H/Ge(110), reaction SiHCl3(g) + H* → SiHCl2* + HCl(g) (exchange with a surface group; the two bonds swap partners) at a surface Ge atom, 1.36 nm² cell
functional: r2SCAN+rVV10
r(Si-Ge), bond formed, in the product geometry: 2.39 Å

clean Si(001)-2×1, reaction SiH4(g) → SiH3* + H* (dissociative adsorption) at neighbouring atoms of two dimers in one row (bare Ge and bare Ge), 2.36 nm² cell
functional: r2SCAN+rVV10
remark: a state with two lone dangling bonds may have a lower, spin-polarized form
r(Si-Ge), bond formed, in the product geometry: 2.37 Å
r(H-Ge), bond formed, in the product geometry: 1.53 Å